## gallium(III) antimonide (GaSb) (space group F-43m, #216), at the lattice parameters of InSb
MACE-MPA-0+D3(BJ) (machine-learned potential) results
bulk modulus: 18 GPa
measured: unstrained GaSb (zincblende, F-43m): bulk modulus 57 GPa

## Tl2FeCrF7 (space group Imma)
DFT-r2SCAN results
net moment: 0.65 μB per atom